DFT results

formula & space group & method & me* [m_0] \\
\hline
rhombohedral FrNi2Se3 (francium nickel selenide) & R-3m, no. 166 & r2SCAN+rVV10 & 0.42 \\
trigonal CsAgPtF6 (cesium silver platinum fluoride) & P312, no. 149 & r2SCAN & 8.60 \\
triclinic Rb2Np3O8(TeO3)2 & P-1, no. 2 & r2SCAN & 15.00 \\
MnHfBr6 & P-31c & r2SCAN+U+rVV10 & 3.80 \\
orthorhombic Ba3GeO4 & Pmn21, no. 31 & r2SCAN & 1.30 \\
orthorhombic SrCaMnS3 (strontium calcium manganese sulfide) & Cmcm, no. 63 & r2SCAN & 0.71 \\
monoclinic Zn3TeS2 & Cc, no. 9 & r2SCAN & 0.17 \\
orthorhombic Ca2SiSe4 & Ama2, no. 40 & r2SCAN+rVV10 & 0.55 \\